Simulation summary

crystal, symmetry, case, expt., functional, remark, result
InGa2Sb3, Imm2, "(010) surface, 20.2 Å film", -, hybrid DFT (HSE06), -, ionization potential 4.83 eV
TiGeO4, "P2_1/c, no. 14", "(001) slab, 9.8 Å slab", -, rigid-ion Morse (force field), -, surface energy 1.92 J/m²
indium gallium aluminum arsenide (InGaAlAs3), "Imm2, no. 44", "(010) slab, 4.2 Å slab", -, DFT (PBE), -, mean distance to the nearest neighbour 2.463 Å; distance between the film's outermost nuclei 3.143 Å; shortest distance between two atoms 2.418 Å
TaWSSe3, "P3m1, no. 156", "neutral Se-site vacancy (VSe) (site 2 of 3), simulation box of 24 atoms", -, optB88-vdW, doubtful, density of states within about 0.4 eV of the Fermi level 0.222 states/eV per atom
Ti-Ta-Ru compound TiTaRu2, "P4/mmm, no. 123", "(110) slab, 6.5 Å slab", -, DFT (PBEsol), -, mean distance to the nearest neighbour 2.628 Å; distance between the film's outermost nuclei 4.438 Å; shortest distance between two atoms 2.579 Å
cobalt nickel silicide (Co2NiSi6), "Immm, no. 71", -, -, DFT (PBE), -, density of states within about 0.2 eV of the Fermi level 0.222 states/eV per atom
Fe2AsI, P4mm, "sheet, 1 layer", -, HSEsol, -, largest spin moment on one atom 3.178 μB
lanthanum yttrium oxide, "P3m1, no. 156", "(11-20) slab, 3.8 Å slab", -, HSE06@PBE, -, electron affinity 1.24 eV
ordered HfS0.5Se1.5, "P3m1, no. 156", "Bi at the S position (BiS), 1 out of 4", -, PBE+D3(BJ), -, substitution energy 3.36 eV
ordered Al0.5Ga0.5As, "Cm, no. 8", "(010) slab, 9.9 Å slab", -, DFT (r2SCAN), -, ionization potential 5.54 eV
SnPbGe2, Pmn21, -, -, DFT (LDA), doubtful, density of states within about 0.2 eV of the Fermi level 0.096 states/eV per atom
ordered AuGa1.75Al0.25, "Amm2, no. 38", "neutral antisite Ga on the Au sublattice (GaAu) (next to 8 Ga), simulation box of 24 atoms", -, DFT (PBEsol), -, mean outward shift of the defect site's first shell of neighbours 0.025 Å; largest shift of a host atom 0.045 Å
zinc oxide, "P4_2/mnm, no. 136", "(110) slab, 13.7 Å slab", "ZnO (P63mc): ionisation energy 7.3 eV (n-type, depends on adsorbed gases)", r2SCAN+D3(BJ), -, ionization potential 6.08 eV
Li2Zn3Te4, P-43m, -, -, DFT (PBEsol), -, calculated band gap 1.37 eV
SnGe, P63/mmc, "(11-20) surface, 9.7 Å film", -, DFT (LDA), -, surface energy 0.73 J/m²
indium scandium oxide (InScO3), "P3m1, no. 156", "(11-20) slab, 10.1 Å slab", -, hybrid DFT (HSE06), -, calculated band gap 3.02 eV